First-principles data

According to RPBE, tetragonal ZrO$_{2}$ (+2.4% uniaxial strain along [001]) has an energy relative to the unstrained structure of 3.943 meV per atom and an axial stress under uniaxial loading (tensile positive) of 4.261 GPa.
At the DFT-LDA level, MnFePdNi (P4mm) shows a density of states within about 0.2 eV of the Fermi energy of 0.820 states/eV per atom, an average band velocity magnitude at E$_{F}$ of 3.178 10⁵ m/s, a spin polarisation near the Fermi level of -46.10 % and a maximum spin magnetic moment on a single atom of 3.443 μB.
According to DFT (PBEsol), CoPdSi2 (P21) has a density of states within about 0.2 eV of the Fermi energy of 0.428 states/eV per atom.
According to DFT (PBE), Sr2HfTiO6 (Amm2) (remark: doubtful) has a hole effective mass (harmonic mean over directions) of 1.395 m₀.